DFT results

* CsCu2I3 (space group Cmcm), +0.75% biaxial strain in the (010) plane: PBE mean electron effective mass 0.27 m_e
* Bi5Sb3 (space group R3m), at 1.5 GPa: PBE+rVV10L calculated band gap 0.00 eV
* Re3B (space group Cmcm): PBE calculated band gap 0.00 eV; vs measured: band gap = 0 eV (a metal, no gap)
* Al$_3$Cu$_3$Ir$_2$ (space group P$\bar{6}$m2): MACE-MPA-0 (machine-learned potential) lowest optical phonon at the zone centre (negative if imaginary) -37.14 cm⁻¹